{"formula": "trigonal GaPbNaF6", "sg": "P312", "xc": "r2SCAN", "nearest neighbours (Ga–F) [Å]": 1.90, "nearest neighbours (Na–F) [Å]": 2.24, "nearest neighbours (Pb–F) [Å]": 2.48}
{"formula": "monoclinic Ca4AsI5", "sg": "C2/m", "xc": "r²SCAN+rVV10", "formation energy [eV/atom]": -1.78}
{"formula": "triclinic SnFe2LaO6", "sg": "P1", "xc": "r²SCAN+U", "energy above hull [meV/atom]": 86, "density [g/cm³]": 6.24, "formation energy with spin-orbit coupling [eV/atom]": -2.233}
{"formula": "tetragonal Ni5Ti3", "sg": "P4/mmm", "xc": "r2SCAN", "resistivity times mean free path along worst axis [×10⁻¹⁶ Ω m²]": 36.4}
{"formula": "monoclinic MnCoNiTe3", "sg": "P21/m", "xc": "HSE06", "calculated band gap [eV]": 0.00}
{"formula": "monoclinic TlRbCO3", "sg": "C2/m", "xc": "r2SCAN", "distance to the next valence band [eV]": 0.14}
{"formula": "TaV6Ru5", "sg": "Immm", "xc": "r2SCAN", "states at the Fermi level [per eV per atom]": 0.92}
{"formula": "monoclinic In2Sr8Ge", "sg": "C2/m", "xc": "r2SCAN", "magnetic moment [μB/atom]": 0.18}
{"formula": "orthorhombic PdAgSbSe3", "sg": "P212121", "xc": "r²SCAN+rVV10", "calculated least direct gap with spin-orbit coupling [eV]": 0.61}
{"formula": "orthorhombic Sn3AgSr2", "sg": "Pmm2", "xc": "r2SCAN", "mean Bader charge (Sr) [e]": 1.41, "mean Bader charge (Ag) [e]": -0.68, "mean Bader charge (Sn) [e]": -0.72}
{"formula": "tetragonal Pt9Fe2Cr", "sg": "P4/mmm", "xc": "r2SCAN", "states at Fermi level with spin-orbit coupling [per eV per atom]": 0.96, "cohesive energy with spin-orbit coupling [eV/atom]": 5.21}
{"formula": "trigonal Hf2N2Se", "sg": "P-3m1", "xc": "HSE06", "calculated band gap [eV]": 1.45}